DFT-PBE run on B1 Pt2 (space group No. 194), (10-10) facet, 10.2 Å film finished: mean NN distance = 2.151 Å, geometric slab thickness excluding atomic radii = 9.433 Å, minimum atomic pair distance r_min = 2.090 Å
DFT-PBEsol run on rutile CrO2 (space group No. 136), (100) facet, 4.4 Å film finished: mean NN distance = 1.781 Å, geometric slab thickness excluding atomic radii = 3.868 Å, minimum atomic pair distance r_min = 1.775 Å
PBE+D3(BJ) run on 2H-SnS2, freestanding sheet, 4 layers finished: mean NN distance = 2.584 Å, vertical distance between the top and bottom atoms = 20.42 Å, mean interlayer d-spacing = 5.819 Å
DFT-PBE run on Lu2 O3, film with its surfaces parallel to the (0001) planes, about 12 Å thick, with Se for the outermost O finished: mean NN distance = 2.382 Å, vertical distance between the top and bottom atoms = 11.89 Å, distance from a substituent to the closest unsubstituted atom of the slab = 2.625 Å
DFT-PBE run on NbIrGe (space group Pnma), (001) surface, 14.9 Å film finished: mean NN distance = 2.555 Å, geometric slab thickness excluding atomic radii = 13.61 Å, minimum atomic pair distance r_min = 2.442 Å
DFT-PBEsol run on chalcopyrite MgSiN2, (110) facet, 8.2 Å film finished: mean NN distance = 1.792 Å, geometric slab thickness excluding atomic radii = 6.918 Å, minimum atomic pair distance r_min = 1.642 Å
DFT-r2SCAN run on Nb3CN2 (space group Amm2), (010) surface, 13.7 Å film finished: mean NN distance = 2.062 Å, geometric slab thickness excluding atomic radii = 12.78 Å, minimum atomic pair distance r_min = 1.976 Å
DFT-PBE run on Ge1 O4 Sn1 (space group No. 65), (100) facet, 13.1 Å film finished: mean NN distance = 1.929 Å, geometric slab thickness excluding atomic radii = 12.71 Å, minimum atomic pair distance r_min = 1.816 Å